First-principles data

Compound & Case & Theory & Remark & O K-edge XANES peak energy (peak 5 of 5) [eV] \\
\hline
amorphous In-Zn oxide (In:Zn = 1:5) & O atom (neighbours Zn at 1.97 Å (which has 4 O), In at 2.07 Å (5 O), Zn at 2.08 Å (5 O)), defect-free, quenched sample 6, 1 eV broadening, energy scale calibrated to ZnO's measured peak & r2SCAN with half a core hole & such values missed their lab check; a learned potential made the glass & 546.0 \\
In-Ga-Zn oxide (amorphous, 4:2:3 metal atomic ratio) & O atom (neighbours In at 2.06 Å (which has 5 O), In at 2.15 Å (6 O), In at 2.25 Å (5 O)), no defects, quench #6, broadening = 1 eV, energy calibrated to expt. ZnO peak & r2SCAN with a full core hole & such values missed their lab check; a learned potential made the glass & 547.3 \\